Calculated properties

[HSE06 ΔSCF on r2SCAN+rVV10 geometries] Si(100)-(2×1) slab with one OH at the same end of every dimer in a row and one H at the opposite end, surface Si atom (bonded to 3 Si, and to F of the adsorbate; 2.9 Å below the adsorbate-free surface's top heavy atom) beside reacted SF4 (split into F2S (with no bond to the surface) and 2 × F (on Si)), θ = 0.85 nm⁻² (remark: its lab check passed, but had no case like this; the surface is metastable, as it has a lower form; other products may be lower): core-level Si 2p3/2 binding energy (from the vacuum level of the adsorbate-free surface, calibrated to one measured line) = 104.72 eV, core-level Si 2p3/2 binding-energy shift (relative to the substrate's own line) = 1.04 eV
[HSE06 ΔSCF on r2SCAN+rVV10 geometries] bare β-Si3N4(0001), surface Si atom (bonded to 3 N, and to Ru of the adsorbate; 0.2 Å below the adsorbate-free surface's top heavy atom) beside intact adsorbed RuCp2, coverage 0.67 per nm² (remark: its lab check passed, but had no case like this; the surface is metastable, as it has a lower form; partly dissociated, with a bond stretched by over 18%): core-level Si 2p3/2 binding energy (from the vacuum level of the adsorbate-free surface, calibrated to one measured line) = 106.45 eV, core-level Si 2p3/2 binding-energy shift (relative to the substrate's own line) = -0.36 eV
[HSE06 ΔSCF on r2SCAN+rVV10 geometries] clean Si0.5Ge0.5(100)-p(2×2) with buckled dimers, surface Si atom (bonded to 3 Ge, and to N of the adsorbate; 0.3 Å below the adsorbate-free surface's top heavy atom) beside intact adsorbed SiMe3(NHSiMe3), θ = 0.82 nm⁻² (remark: its lab check passed, but had no case like this; one random arrangement of the alloy): core-level Si 2p3/2 binding energy (from the vacuum level of the adsorbate-free surface, calibrated to one measured line) = 105.06 eV, core-level Si 2p3/2 binding-energy shift (relative to the substrate's own line) = 0.83 eV